First-principles data

When a-As$_{0.5}$P$_{0.08}$Se$_{0.42}$ is calculated with r²SCAN (remark: a learned potential made the glass), the static k value is 11.8.
When a-Si$_{0.54}$B$_{0.35}$Mg$_{0.11}$O$_{1.715}$ is calculated with r²SCAN (remark: a learned potential made the glass), the static k value is 4.21.
We ran r²SCAN on a-Si$_{0.68}$K$_{0.26}$Mg$_{0.06}$O$_{1.55}$ (remark: a learned potential made the glass) and found that its static k value is 5.64.
We ran r²SCAN on a-Si$_{0.64}$B$_{0.24}$Al$_{0.07}$Na$_{0.05}$O$_{1.77}$ (remark: a learned potential made the glass) and found that its static k value is 3.93.
We ran r²SCAN on a-Si$_{0.3}$N$_{0.25}$O$_{0.1}$H$_{0.35}$ (mass density 2.206 g cm⁻³) (remark: a learned potential made the glass) and found that its static k value is 5.63.
When a-Si$_{0.79}$Al$_{0.13}$Y$_{0.08}$O$_{1.895}$ is calculated with r²SCAN (remark: a learned potential made the glass), the static k value is 5.01.
We ran r²SCAN on amorphous La45Sc45Hf10 oxide (remark: a learned potential made the glass) and found that its static k value is 24.8.
We ran r²SCAN on amorphous Si50Al34Y16 oxide (remark: a learned potential made the glass) and found that its static k value is 7.01.
We ran r²SCAN on non-crystalline Si-K-P-O (cation ratio Si:K:P = 63:30:7) (remark: a learned potential made the glass) and found that its static k value is 5.17.
We ran r²SCAN on amorphous Hf57Nb43 oxide (remark: a learned potential made the glass) and found that its static k value is 21.4.
We ran r²SCAN on a-HfLaO$_{x}$N$_{y}$ (Hf:La = 71:29, O:N = 56:44) (remark: a learned potential made the glass) and found that its static k value is 25.5.
When a-SiBAlO$_{x}$N$_{y}$ (Si:B:Al = 70:21:9, O:N = 30:70) is calculated with r²SCAN (remark: a learned potential made the glass), the static k value is 6.70.
When a-La$_{0.5}$Hf$_{0.45}$Pb$_{0.05}$O$_{1.7}$ is calculated with r²SCAN (remark: a learned potential made the glass), the static k value is 24.7.
When a-B$_{0.42}$C$_{0.22}$N$_{0.36}$ (mass density 3.137 g cm⁻³) is calculated with r²SCAN (remark: a learned potential made the glass), the static k value is 9.81.
When a-SiBO$_{x}$N$_{y}$ (Si:B = 64:36, O:N = 50:50) is calculated with r²SCAN (remark: a learned potential made the glass), the static k value is 5.36.
We ran r²SCAN on amorphous Ge20Sb5Se48Te27 (remark: a learned potential made the glass) and found that its static k value is 13.0.
When a-Ge$_{0.12}$Si$_{0.15}$Te$_{0.38}$Se$_{0.35}$ is calculated with r²SCAN (remark: a learned potential made the glass), the static k value is 12.1.
When a-Ge$_{0.34}$Te$_{0.26}$S$_{0.4}$ is calculated with r²SCAN (remark: a learned potential made the glass), the static k value is 12.5.
We ran r²SCAN on a-AlSiYBO$_{x}$N$_{y}$ (Al:Si:Y:B = 45:25:25:5, O:N = 85:15) (remark: a learned potential made the glass) and found that its static k value is 10.1.
We ran r²SCAN on amorphous B50N50 at 2.370 g/cm³ (remark: a learned potential made the glass) and found that its static k value is 6.48.
When a-Si-H-N (33 at.% H and 18 at.% N, balance Si, mass density 2.027 g cm⁻³) is calculated with r²SCAN (remark: a learned potential made the glass), the static k value is 9.13.
When a-Si$_{0.66}$Al$_{0.24}$Ca$_{0.1}$O$_{1.78}$ is calculated with r²SCAN (remark: a learned potential made the glass), the static k value is 5.51.
When amorphous Ta57Nb34La9 oxide is calculated with r²SCAN (remark: a learned potential made the glass), the static k value is 21.2.
When amorphous Sb22Ge15Se50Te13 is calculated with r²SCAN (remark: a learned potential made the glass), the static k value is 18.1.